First-principles data

the aqueous cleavage of the Ga-N bond of [Ga(OH)3-NH2]⁻ (a cluster model of GaN in an alkali) by HF with H3O⁺, 3 further explicit waters, etchant at 1 mol/L, its parts already together, a path on which the metal first binds the new group; LC-ωPBE-D3(BJ)/SMD//B3LYP-D4 (remark: this method missed its lab check; includes the metal's uptake of water; the metal may hold too few waters); Gibbs energy of the reactant complex relative to the separated reactants (25 °C) -119.7 kJ/mol; Gibbs energy of the first transition state relative to the separated reactants (Ga-F forms, 25 °C) -105.5 kJ/mol; Gibbs energy of the intermediate relative to the separated reactants (with the bond whole and a new group other than water on the metal, 25 °C) -137.3 kJ/mol; Gibbs energy of the second transition state relative to the separated reactants (Ga-N breaks, 25 °C) -99.1 kJ/mol; Gibbs energy of the product complex relative to the separated reactants (25 °C) -140.2 kJ/mol
clean (110) surface of tungsten, reaction Mo(NtBu)2(NMe2)2 → Mo(NtBu)2(NMe2)* + NMe2* (Mo(NtBu)2(NMe2)2 = bis(tert-butylimido)bis(dimethylamido)molybdenum) at a full inhibitor layer of pyridine (bound by pyridine → C5H4N* + ½ H2; 4.7 per nm²), surface cell area 1.48 nm², p = 10 Pa; transition-state theory on rev-vdW-DF2//r2SCAN+rVV10 (remark: not checked against measurements; a structure isn't fully relaxed; from a constrained structure, not a true saddle; with estimated vibrations); log10 of the rate constant of the reaction from the adsorbed state in s⁻¹ (250 °C) -60.5